Calculated properties

Formula & Symmetry & Case & Functional & Remark & Result \\
\hline
(10-10) face of GaN with all outermost Ga singly NH₂-terminated and all outermost N singly H-terminated & - & reaction N-H* + AlMe3 → N-AlMe2* + CH4 (first ligand exchange), calculated in a cell of 0.99 square nanometers & r²SCAN+rVV10 & - & Δμ_z per cell (z outward, surface after the step minus surface before, any gaseous product removed) -0.42 e Å \\
amorphous Ga-Zn-O with Ga:Zn = 5:1 & - & Ga atom (bonded to 5 O; 3.94 Å from the defect) at interstitial H (charge +1; as a hydroxyl; nearest metals Ga at 2.3 Å, Zn at 2.3 Å, Ga at 2.7 Å, Ga at 3.0 Å and Ga at 3.6 Å) & r²SCAN & such values missed their lab check; a learned potential made the glass & ⁷¹Ga quadrupole coupling constant (C_Q) -17.3 MHz; EFG asymmetry parameter η 0.54 \\
amorphous Ga-Zn-O with Ga:Zn = 2:1 & - & Zn atom (bonded to 5 O; 3.04 Å from the defect) at interstitial H (charge -1; as H on metal; nearest metals Ga at 1.7 Å, Ga at 1.8 Å, Zn at 2.7 Å, Zn at 3.0 Å and Ga at 3.1 Å) & r²SCAN & not checked against measurements; a learned potential made the glass; usually not the lowest form at this charge; without the cell's charged background, about 0.2 eV higher per unit of positive charge; with the core hole its sign may differ & Zn 1s binding energy shift in the initial-state approximation, relative to the Zn mean in the pristine film 0.09 eV; Zn 1s BE shift (initial state only, same atom, defective minus pristine) -0.10 eV \\
monoclinic (P21/c) ZrO2 with La on 12.5% of the cation sites and W on 6.25% of the cation sites & - & stress-free, one quasi-random Zr26La4W2O64 cell & DFT-LDA & not checked against measurements; the monoclinic phase is strongly distorted & shortest edge length of the pseudo-cubic unit cell 5.136 Å; intermediate pseudocubic lattice parameter 5.175 Å; length of the longest pseudocubic cell edge 5.382 Å \\
amorphous In-Zn-O with In:Zn = 1:3 & - & Zn atom (bonded to 4 O; 2.47 Å from the defect) at interstitial H (charge +1; as a hydroxyl; nearest metals Zn at 2.4 Å, Zn at 2.5 Å, Zn at 2.7 Å, In at 2.8 Å and Zn at 3.0 Å) & LAK on r²SCAN geometries & such values missed their lab check; a learned potential made the glass & ⁶⁷Zn NMR quadrupolar coupling parameter C_Q 18.7 MHz \\
wurtzite beryllium oxide & #186 & Cr interstitial migration, path: the lowest for long-range travel within one plane, charge +3 & HSE & a rival form or path lies close; the supercell may bias an open shell's anisotropy; not checked against measurements & ΔP_min, lowest principal value of the transition-state elastic dipole tensor less the orientational average of the ground-state one (P > 0 for expansion) -8.9 eV; intermediate principal value of the saddle-point elastic dipole tensor relative to the orientation-averaged ground state (positive = expansive) 1.3 eV; largest eigenvalue of ΔP_ij = P_ij(saddle) − ⟨P_ij(ground state)⟩ averaged over orientations (positive for lattice expansion) 4.2 eV \\
HfZrO₄ (HZO) & #7 & complex formed by O-site F and Hf-site Y (F_O–Y_Hf), ferroelectric orthorhombic phase with alternating (001) planes of Hf and Zr, q = -2, at the O site neighboring 2 Zr at 2.04–2.16 Å and 1 Hf at 2.13 Å & r²SCAN & - & Bader partial charge q on one hafnium atom lying 5.3 Å from the defect center 2.37 e; Bader partial charge q on one zirconium atom lying 5.7 Å from the defect center 2.55 e \\
wurtzite aluminum nitride & - & complex formed by N-site O and Al-site Ti (O_N–Ti_Al), charge -1, spin 3/2, about C1 symmetry, nucleus: O with 3 Al at 1.80 to 1.91 Å and 1 Ti at 2.16 Å, part of the defect, 2.16 Å from the atom with the most spin & HSE & - & atomic p spin population ρ_p (PAW sphere) 0.039 electrons \\
amorphous In-Ga-O with In:Ga = 1:5 & - & Ga atom (with a share of the trapped electrons; neighbours O at 1.85, 1.92 and 1.94 Å; nearest metal Ga at 2.47 Å; 3.11 Å from the defect) at interstitial H (charge -1; as a hydroxyl; nearest metals Ga at 2.6 Å, In at 2.7 Å, Ga at 2.8 Å, Ga at 3.1 Å and Ga at 3.2 Å) & HSE06 ΔSCF on r²SCAN geometries & not checked against measurements; a learned potential made the glass; metals trap two of the electrons, and in HSE06 such forms are almost never as stable as charge +1; includes a lasting rearrangement of the glass; without the cell's charged background, about 0.2 eV higher per unit of positive charge & Ga 2p XPS binding energy shift vs. the mean over Ga atoms in the defect-free film -0.47 eV \\
amorphous Ga-Zn-O with Ga:Zn = 1:1 & - & 13 O atoms (those within 4 Å of the defect) at an O vacancy (charge +2; the missing O was bonded to 1 Ga and 3 Zn; nearest metals Ga at 2.2 Å, Zn at 2.7 Å, Zn at 2.8 Å, Zn at 2.8 Å and Zn at 3.1 Å) & r²SCAN & not checked against measurements; a learned potential made the glass; includes a lasting rearrangement of the glass; without the cell's charged background, about 0.2 eV higher per unit of positive charge & initial-state ⟨E_B(defect) − E_B(no defect)⟩ for the O 1s level of the same atoms 0.20 eV \\
m-hafnium oxide & - & complex formed by O-site C and Hf-site Nb (C_O–Nb_Hf), charge 0, spin 1/2, on the O site with 4 Hf at a mean 2.20 Å, about C1 symmetry, nucleus: O with 3 Hf at 2.14 to 2.24 Å and 1 Nb at 2.23 Å, 2.53 Å from the atom with the most spin & r²SCAN on HSE06 geometries & this charge is never the stable one & ¹⁷O nuclear quadrupole coupling e²Qq/h -1.54 MHz; integrated spin magnetization in the atom's Voronoi volume 0.068 electrons \\
monoclinic zirconia & - & Zr-site Li (Li_Zr), charge -2, spin 1/2, about C1 symmetry, nucleus: O with 3 Zr at 2.03 to 2.18 Å, 2.85 Å from the atom with the most spin & HSE & this charge is never the stable one & atomic p spin population ρ_p (PAW sphere) 0.027 electrons \\
the reaction Hf(N(CH3)2)3(NH3)(Cp)* → Hf(HN(CH3)2)(N(CH3)2)2(NH2)(Cp)* on Hf/N-terminated HfN(100) & - & - & r²SCAN+rVV10//rev-vdW-DF2 & the same calculation in rev-vdW-DF2 missed its lab check; a much lower path may exist & transition-state energy relative to the adsorbed reactant 1.84 eV \\
H-saturated Si(100)-2×1 (two H per dimer, one on each Si) & - & reaction Si-H* + Ge(OEt)4 → Si-Ge(OEt)3* + EtOH (ligand exchange on a hydrogen-ended surface), calculated in a cell of 1.18 square nanometers & r²SCAN+rVV10 & - & final-state Ge–Si bond length (new bond) 2.38 Å \\
the gas-phase protolysis InF3 + PH3 → In(PH2)F2 + HF & - & - & ωB97M-V//ωB97X-D3(BJ) & this method missed its lab check on activation energies & enthalpy barrier at 298 K with respect to the free reactants on the singlet potential energy surface 9.0 kJ/mol \\
amorphous MgAl2O4 & - & reaction Mg-O + HF → Mg-F + H-O of one molecule with one Mg-O bond, at one 2.01 Å bond picked for a low transition state, with the attacked Mg bonded to 5 O, and the leaving O to 2 Al and 1 Mg at angles of 98° and 151° to the bond & r²SCAN+rVV10 & a learned potential made the glass; other bonds change too & change in zero-point energy on forming the prereaction complex from the gas-phase molecule and the empty glass 0.05 eV \\
reaction AlH3(N(CH3)3)* → AlH3* + N(CH3)3* on Al/Co-terminated CoAl(110) precovered with 6.6 CO per nm² & - & 0.91 nm² of surface per periodic cell & harmonic transition-state theory on r²SCAN+rVV10//rev-vdW-DF2 & the same calculation in rev-vdW-DF2 missed its lab check on clean surfaces' barriers; no saddle, and the path may rise further; the slab's lower magnetic state isn't used; may be too fast, as any rise to the separated fragments isn't counted & log₁₀ of the forward rate constant k_f (s⁻¹) at 200 °C -1.2; log₁₀ of the forward rate constant k_f (s⁻¹) at 300 °C 1.5; log₁₀ of the forward rate constant k_f (s⁻¹) at 400 °C 3.3; log10(s_r) at 300 °C, with s_r the reactive sticking coefficient without blocking by the layer 0.0 \\
3C-gallium phosphide & - & complex formed by Ga-site Cd and Ga-site Si (Cd_Ga–Si_Ga), most stable geometry for each charge state & HSE & not checked against measurements & formation energy relative to the unstrained crystal at -1.5% hydrostatic volume strain, defect charge 0 37 meV; formation energy relative to the unstrained crystal at +1.5% hydrostatic volume strain, defect charge 0 -37 meV; ΔE_f at -2% biaxial strain in the (001) plane, lowest-energy defect orientation, q = 0 43 meV; ΔE_f at +2% biaxial strain in the (001) plane, lowest-energy defect orientation, q = 0 -76 meV; formation enthalpy change of the defect in charge state 0 with uniaxial loading along [110] to -1% strain, preferred orientation 10 meV; formation enthalpy change of the defect in charge state 0 with uniaxial loading along [110] to +1% strain, preferred orientation -20 meV \\
amorphous In-Zn-O with In:Zn = 1:2 & - & Zn atom (bonded to 4 O and 1 H; to 4 O without the defect; 1.87 Å from the defect) at interstitial H (charge -1; as H on metal; nearest metals In at 1.8 Å, Zn at 1.9 Å, Zn at 2.1 Å, In at 2.9 Å and In at 2.9 Å) & HSE06 on r²SCAN geometries & such values missed their lab check; a learned potential made the glass; usually not the lowest form at this charge & ⁶⁷Zn NMR quadrupolar coupling parameter C_Q 26.1 MHz \\
H interstitial near the o-Hf₀.₅Zr₀.₅O₂(100)/a-SiO₂ interface & - & on the a-SiO₂ side, 1.8 Å from interface 1, bonds: 1 O at charge +1, 1 Si at charge -1 & HISS & one site in one model; shallow levels aren't counted & lowest-formation-energy charge state at the VBM of orthorhombic Hf₀.₅Zr₀.₅O₂ 1 e; most stable charge state for E_F at the conduction band minimum of orthorhombic Hf₀.₅Zr₀.₅O₂ -1 e \\
aqueous reaction H2O + C6H8O3Si (SMILES O[Si](O)(O)c1ccccc1) → Si(OH)4 + C6H6 (SMILES c1ccccc1) & - & pure water as a continuum only, non-dissociated solutes at 1 mol/L & DLPNO-CCSD(T)/CBS//B3LYP-D4 plus ωB97M-V/SMD solvation & checked against only a few measurements & ΔG at 25 °C -109.7 kJ/mol \\
Rh (rhodium) & #225 & ledge along [010] on the (100)-oriented surface, no reconstruction, monolayer-high & RPBE on rescaled PBEsol geometries & not checked against measurements; not resolved from the numerical error & inverse-square step repulsion constant A (A/w² contribution to the step energy per length at separation w) 58 meV Å \\
cubic gallium arsenide & - & complex formed by As-site C and Ga-site Si (C_As–Si_Ga), charge 0, C3v symmetry, local vibrational mode: the 3rd highest of 4, 2-fold degenerate & r²SCAN & - & harmonic wavenumber 339 cm^-1; harmonic wavenumber for a supercell of 64 lattice sites with single-k-point sampling 341 cm^-1; harmonic LVM frequency ω with ³⁰Si instead of ²⁸Si as the defect Si atom 330 cm^-1; ω_harm (¹²C → ¹³C at the defect's C) 338 cm^-1 \\
interstitial H near the interface of SiO2 on relaxed Si0.75Ge0.25(001) & - & Si₀.₇₅Ge₀.₂₅, 8.6 Å from interface 1, bonding to Si: 2 at charge +1, 1 at charge -1 & HSE & one site in one model & total spin moment in charge state 0 1 Bohr magnetons; distance from the H atom to its nearest bonded neighbor, Si, in the 0 charge state 1.629 Å; IAO charge of the H atom, charge state 0 -0.11 e; highest Hirshfeld atomic spin density, on Si, q = 0 0.21 Bohr magnetons \\